Simulation summary

Co3Mn3V2O16 [P1]; r2SCAN+U; second-order elastic constant C24: 1.5 GPa; second-order elastic constant C25: 2.0 GPa; second-order elastic constant C26: -7.8 GPa; second-order elastic constant C34: -4.1 GPa; second-order elastic constant C35: -2.6 GPa; second-order elastic constant C36: 0.6 GPa